Computed values

Formula	Space group	Case	Theory	Result
AuBiSSe	R3m	at 3 GPa	HSE06@PBE	calculated Eg (direct) 2.308 eV
HfTi2TaN4	P3m1	+5.4% shear strain between [0001] and [1-100]	PET-OMAD-S (machine-learned potential)	strain-induced change in total energy 10.78 meV atom⁻¹; shear stress σs 6.243 GPa
ScGe2SbS5	P3m1	-	DFT-LDA	lowest ω_opt(Γ) (< 0 if imaginary) 39.36 1/cm
CuAu-type In0.5Ga0.5P	-	+0.75% uniaxial strain along [110]	GGA-PBEsol	strain-induced change in total energy 0.267 meV atom⁻¹; uniaxial tensile stress (negative in compression) 0.553 GPa